DFT results

| compound | system | functional | remark | base-10 logarithm of the equilibrium fractional coverage of the intact adsorbate at 250 °C, without reactions |
|---|---|---|---|---|
| amorphous SiO₂ with 4.1 OH per 100 Å² of surface | ZrCl4 adsorbed on a full inhibitor layer of (dimethylamino)trimethylsilane (bound by SiMe3(NMe2) + H* → SiC3H9* + C2H7N; 2.8 per nm²), less one molecule per cell,, 1.45 nm² cell, gas at 10 Pa | transition-state theory on r2SCAN+rVV10 | not checked against measurements; one patch of a glass that a learned potential made; the slab has a lower form; with estimated vibrations | -4.1 |
| clean copper (111) surface | tetrakis(dimethylamido)zirconium adsorbed, 0.88 nm² cell, gas at 10 Pa | transition-state theory on rev-vdW-DF2//r2SCAN+rVV10 | this method missed its lab check on desorption; crowded by its periodic images | -5.3 |